Calculated properties

According to HSE06 ΔSCF on r2SCAN+rVV10 geometries, a surface O atom (bonded to Si, and to Ge of the adsorbate; 0.4 Å below the adsorbate-free surface's top heavy atom) beside the adsorbed product of the step Ge-O-H* + HfCl4 → Ge-O-HfCl3* + HCl (earlier: GeCl4 binds at O-H and loses Cl as HCl, then H2O replaces the grafted group's Cl with OH, releasing HCl (three times)) on SiO2(101) (α-cristobalite, single SiOH: 4.9 nm⁻²) (coverage 0.61 per nm²) (remark: its lab check passed, but had no case like this; the product may have lower forms) has a core-level O 1s binding energy (from the vacuum level of the adsorbate-free surface, calibrated to one measured line) of 537.61 eV and a core-level O 1s binding-energy shift (relative to the substrate's own line) of -0.34 eV.